Simulation summary

bare TiN(100), surface Ti atom (bonded to 5 N, and to N of the adsorbate; level with the adsorbate-free surface's top heavy atom; one of 3 alike) beside the adsorbed product of the step W(NtBu)2(NMe2)2 → W(NtBu)2(NMe2)* + NMe2*, coverage 0.86 per nm² by r2SCAN+rVV10 (remark: the product may have lower forms) → Ti-N bond length (min) 2.09 angstrom, longest Ti–N bond length 2.15 angstrom, interatomic distance of the Ti-N bond (substrate to adsorbate) 2.16 angstrom